ZrTaIr2Si2 in P21/m, germanium substituting for silicon (9-fold site), site fraction 1/8
functional: MS0
remark: doubtful: it includes the strain energy of another functional's geometry
ΔE_sub: 0.45 eV

Sc3In2AlN6 in P-3m1, phosphorus substituting for nitrogen (site 3 of 3), site fraction 1/18
functional: DFT-LDA
remark: doubtful: it includes the strain energy of another functional's geometry
ΔE_sub: 3.47 eV

La2Rh3Ge in P63/mmc, aluminum substituting for germanium, site fraction 1/6
functional: vdW-DF2
remark: doubtful: it includes the strain energy of another functional's geometry
ΔE_sub: -0.84 eV

BaPt2Cd4 in P42/mnm, lithium substituting for cadmium, site fraction 1/16
functional: r²SCAN+D3(BJ)
ΔE_sub: -0.08 eV

MnP-type PdSi in Pnma, Ni substituting for Pd, 1 in 16
functional: hybrid DFT (HSE06)
remark: doubtful: it includes the strain energy of another functional's geometry
ΔE_sub: 0.45 eV

Ba2Nb5O9 in P4/mmm, nitrogen substituting for oxygen (site 4 of 4), site fraction 1/18
functional: BEEF-vdW
remark: doubtful: it includes the strain energy of another functional's geometry
ΔE_sub: 2.61 eV

Ir5Sn7 in I4mm, antimony substituting for tin (site 2 of 3), site fraction 1/21
functional: DFT (PBEsol)
ΔE_sub: 0.08 eV

orthorhombic YAlO3, carbon substituting for oxygen (5-fold site), site fraction 1/24
functional: DFT (r2SCAN)
ΔE_sub: 9.34 eV

Sr3CaHf4O12 in Pm, titanium substituting for hafnium (site 2 of 2), site fraction 1/8
functional: DFT (r2SCAN)
remark: doubtful
ΔE_sub: 1.27 eV

Ge3Se2Te in P3m1, S substituting for Se (site 2 of 2), 1 in 8
functional: DFT-LDA
remark: doubtful: it includes the strain energy of another functional's geometry
ΔE_sub: -0.15 eV

L12 Pd3Sn, rhodium substituting for tin, site fraction 1/8
functional: SCAN+rVV10
remark: doubtful: it includes the strain energy of another functional's geometry
ΔE_sub: 2.89 eV

YRh6Si4 in P-6m2, Fe substituting for Rh (4-fold site), 1 in 18
functional: DFT (r2SCAN)
ΔE_sub: 1.96 eV

L12 FePt3, arsenic substituting for platinum, site fraction 1/24
functional: DFT (r2SCAN)
remark: not the ground state
ΔE_sub: 0.79 eV

NiAs-type MgTe in P63/mmc, Ca substituting for Mg, 1 in 24
functional: DFT (r2SCAN)
ΔE_sub: -1.57 eV

alpha-CaF2, niobium substituting for calcium, site fraction 1/8
functional: DFT (r2SCAN)
remark: doubtful: the run may have ended in a false, metastable or unconverged electronic or spin state
ΔE_sub: 7.20 eV

Cd2ZnS3 in P63mc, aluminum substituting for zinc, site fraction 1/6
functional: DFT (PBEsol)
ΔE_sub: 0.39 eV

Sn2Ge3 in C2, indium substituting for tin (next to 2 Ge and 2 Sn), site fraction 1/12
functional: r²SCAN+rVV10
remark: doubtful: it includes the strain energy of another functional's geometry
ΔE_sub: 0.31 eV

Nb2AlC MAX phase in P63/mmc, Pb substituting for Al, 1 in 8
functional: DFT (PBEsol)
ΔE_sub: 1.07 eV

Mg3Au in P63cm, copper substituting for gold, site fraction 1/6
functional: BLYP
remark: doubtful: it includes the strain energy of another functional's geometry
ΔE_sub: 1.51 eV

Ba2PtZn2 in C2/m, palladium substituting for platinum, site fraction 1/6
functional: N12
remark: doubtful: it includes the strain energy of another functional's geometry
ΔE_sub: 0.38 eV

TiAgCu4 in F-43m, gold substituting for copper, site fraction 1/16
functional: DFT (PBEsol)
ΔE_sub: 0.02 eV

Ge2Sb4Se3Te5 in Cm, As substituting for Te (site 5 of 5), 1 in 15
functional: mBEEF
remark: doubtful: it includes the strain energy of another functional's geometry
ΔE_sub: 0.34 eV

In5N2PAs2 in Cm, sulfur substituting for arsenic, site fraction 1/6
functional: DFT (r2SCAN)
ΔE_sub: -0.68 eV

Sc4InAlN6 in Pmm2, C substituting for N (site 1 of 6), 1 in 24
functional: r²SCAN+D3(BJ)
ΔE_sub: 3.97 eV